Task: estimate the PBE result for the (010) surface plane of ScInS$_3$ (space group Cm, #8) (film thickness 7.6 Å).
Answer: ionization potential 6.40 eV

Experimentally, SiO2 (phase not stated) has an electron affinity of 0.9 eV.
Task: estimate the HSE06@PBE result for the (110) surface plane of rutile-type silicon dioxide (film thickness 14.8 Å).
Answer: electron affinity 3.35 eV